Simulation summary

CaPb (110) (No. 123), 12.6 Å slab; LDA; calculated band gap: 0.00 eV
TiPtGe2 (010) (No. 26), 19.3 Å slab; r2SCAN+rVV10; density of states within about 0.2 eV of the Fermi level: 0.555 states/eV per atom